Simulation summary

## CdAl$_{2}$S$_{4}$ [#82], $\mathrm{Ga_{Al}}$ center (site 1 of 2), 1 out of 10
PBEsol+D3 results
remark: doubtful: it includes the strain energy of another functional's geometry
substitution energy E$_{sub}$: 0.97 eV

## CoCu [#187], (11-20) surface, 8.6-Å-thick slab
RPBE results
work function φ: 4.30 eV

## GeCr$_{2}$SiTe$_{6}$ [#146], 2D sheet, 1L
rVV10 results
heat of formation: -0.02 eV atom⁻¹

## LaYO3 [P3m1], (11-20) surface, 7.6 Å film
HSE06@PBE results
calculated lowest direct band-gap energy E$_{dir}$: 4.532 eV

## InAlO$_{3}$ [#155], neutral $\mathrm{Vac_{O}}$ center (2-fold site), 40-atom supercell
PBE results
avg. 1NN radial relaxation around the defect (+ outward, − inward): 0.285 Å
largest displacement of a host atom: 0.286 Å

## SnGe2SeTe2 [P3m1], B substituting for Ge (next to 6 Te), 12.5% B
PBE results
calculated HOMO-LUMO energy gap ΔE$_{HL}$: 0.000 eV

## HfZrNbN3 [P3m1], (11-20) surface, 7.9 Å film
r2SCAN results
surface energy σ: 2.65 J/m^2

## ordered Al$_{0.75}$Ga$_{0.25}$N [#215]
SevenNet-l3i5 (machine-learned potential) results
atomic volume: 10.9 A^3/atom